Simulation summary

With r2SCAN+SOC, we obtain for Ga3AlBSb5 in R3m a theoretical electronic band gap of 0.00 eV.
With DFT-HSE06, we obtain for NiPt3O8 in P-3m1 ((0001)-plane biaxial strain: +2.25%) a theoretical electronic band gap of 1.91 eV.
With DFT-HSE06, we obtain for ZrMo3S2Te6 in P3m1 (lattice parameters set to TiMo3S2Te6 values) a theoretical electronic band gap of 0.00 eV.
With WC, we obtain for half-Heusler VCoGe a theoretical electronic band gap of 0.69 eV.